1. BaCuGa₃ (I4mm): PBEsol+D3 density of states within about 0.2 eV of the Fermi level 0.419 states/eV per atom
2. ordered Hf₀.₅Ti₀.₅Te₃ (Pm): r2SCAN+D3(BJ) density of states within about 0.2 eV of the Fermi level 0.273 states/eV per atom